Calculated properties

crystal & space group & method & ΔH$_f$ [eV per atom] \\
\hline
orthorhombic Cs1 O6 Ti3 & Immm, no. 71 & DFT (r2SCAN) & -3.14 \\
MoIr5Pt3 & R-3m & DFT (r2SCAN) & -0.14 \\